a-HfO2 with 6.7 F/nm², Mo(CO)6 adsorbed, 1.19 nm² of surface per supercell; transition-state theory on optB88-vdW//r2SCAN+rVV10 (remark: not checked against measurements; includes a rearrangement of the surface; one patch of a glass that a learned potential made; the slab has a lower form); activation energy of non-dissociative desorption at 250 °C (Arrhenius) 0.82 eV; log10(k_des/s⁻¹) for molecular desorption at 150 °C 7.8; log10(k_des/s⁻¹) for molecular desorption at 250 °C 9.7; log10(k_des/s⁻¹) for molecular desorption at 350 °C 11.0; log10(k_des/s⁻¹) for molecular desorption at 450 °C 11.8
amorphous SiO2 with 4.1 OH/nm², Mo(CO)6 adsorbed on a full inhibitor layer of octylphosphonic acid (bound by OctPO3H2 + OH* → PC8H18O3* + H2O; 4.1 per nm²), less one molecule per cell,, 1.45 nm² of surface per supercell; transition-state theory on ωB97M-V//r2SCAN+rVV10 (remark: not checked against measurements; one patch of a glass that a learned potential made; the reference layer relaxed to a lower form; the slab has a lower form; with estimated vibrations); activation energy of non-dissociative desorption at 250 °C (Arrhenius) 0.43 eV; log10(k_des/s⁻¹) for molecular desorption at 150 °C 11.3; log10(k_des/s⁻¹) for molecular desorption at 250 °C 12.3; log10(k_des/s⁻¹) for molecular desorption at 350 °C 13.0